Computed values

[DFT (r2SCAN)] Mg2OSe (I-42d): volume = 17.6 Å³/atom
[hybrid DFT (HSE06)] Pr2Te4O11 (C2/c): density = 5.93 g/cm³, energy above competing phases = -13 meV/atom
[DFT (r2SCAN)] Sc2ThN3 (P-3m1): formation energy = -1.88 eV/atom
[DFT (r2SCAN)] RbLuO2 (R-3m), gap: HSE06, wavelength: 589, thickness: 500: calculated Kane energy of the transition across the least direct gap = 2.54 eV